First-principles data

We ran rVV10 on RuMnTe4 (P2/m) and found that its formation energy is -0.1 eV per atom.

We ran MS2 on TaMoPt2 (Pmmm) (remark: doubtful: it includes the strain energy of another functional's geometry) and found that its formation energy is -0.5 eV per atom.

We ran r²SCAN on TaRuCoZn (F-43m) and found that its formation energy is -0.3 eV per atom.

When MAX-phase V2CGa is calculated with SevenNet-l3i5 (machine-learned potential), the formation energy is -0.5 eV per atom.